Computed values

r2SCAN run on AsF10NS2 [P2_1] finished: mass density = 2.54 g/cc, signed distance to the hull of all other phases (positive above) = 62 meV per atom, cohesive energy of the solid = 3.32 eV atom⁻¹
r2SCAN run on SiN2 [Pa-3] finished: mass density = 4.26 g/cc, cohesive energy of the solid = 5.37 eV atom⁻¹
r2SCAN+rVV10 run on In(OH)2F·H2O [P-1] finished: mass density = 3.60 g/cc, signed distance to the hull of all other phases (positive above) = 32 meV per atom, cohesive energy of the solid = 3.86 eV atom⁻¹
r2SCAN run on LiPd2Ta [C2/m], spin-restricted finished: mass density = 11.12 g/cc, cohesive energy of the solid = 4.77 eV atom⁻¹, DOS at the Fermi level = 0.431 per eV per atom
r2SCAN+rVV10 run on Ba2InS4Tl [Ama2] finished: mass density = 5.53 g/cc, signed distance to the hull of all other phases (positive above) = 37 meV per atom, cohesive energy of the solid = 4.27 eV atom⁻¹
r2SCAN run on Co15Li2Y2 [R-3m] finished: mass density = 7.34 g/cc, signed distance to the hull of all other phases (positive above) = 23 meV per atom, cohesive energy of the solid = 4.37 eV atom⁻¹, DOS at the Fermi level = 0.67 per eV per atom
r2SCAN run on Ag2H2Mg3 [I4/mmm] finished: mass density = 4.85 g/cc, signed distance to the hull of all other phases (positive above) = 90 meV per atom, cohesive energy of the solid = 2.36 eV atom⁻¹, DOS at the Fermi level = 0.18 per eV per atom
r2SCAN+rVV10 run on O4TiV [Cmmm] finished: mass density = 4.49 g/cc, signed distance to the hull of all other phases (positive above) = 35 meV per atom, cohesive energy of the solid = 6.54 eV atom⁻¹
r2SCAN run on C2NbW [Pnma] finished: mass density = 11.41 g/cc, signed distance to the hull of all other phases (positive above) = 211 meV per atom, cohesive energy of the solid = 7.61 eV atom⁻¹, DOS at the Fermi level = 0.25 per eV per atom
r2SCAN+rVV10 run on GdHOSe [P2_1/m] finished: mass density = 6.15 g/cc, signed distance to the hull of all other phases (positive above) = -29 meV per atom, cohesive energy of the solid = 5.21 eV atom⁻¹
r2SCAN+rVV10 run on O2Ti [P-3m1] finished: mass density = 3.84 g/cc, cohesive energy of the solid = 6.74 eV atom⁻¹ [experimental value: O2Ti (rutile, P42/mnm): density = 4260 kg/m³ (298 K), cohesive energy = 6.5805 eV per atom (0 K)]
PBE run on PdSnTm [P-62m] finished: mass density = 10.16 g/cc, signed distance to the hull of all other phases (positive above) = -96 meV per atom, DOS at the Fermi level = 0.41 per eV per atom